First-principles data

Formula  Symmetry  System  Theory  Remark  Work function Φ [eV]  expt.
corundum-type titanium(III) oxide  -  (0001) slab, 9.3 Å thick film  GGA-PBE  -  2.50  Ti2O3 (R-3c): work function = 3.9 eV (single crystal, (10-12) face, UHV cleaved)
orthorhombic VTa2C3  Immm, #71  (001) slab, 18.6 Å thick film  r2SCAN meta-GGA  -  3.92  -
LaNdTe6  -  neutral missing Te atom (next to 2 Nd and 4 Te) in a sheet, 32-atom host supercell  GGA-PBEsol  doubtful  5.10  -
TiW  Cmmm  (010) surface, 4.5 Å film  r²SCAN+rVV10  -  4.83  -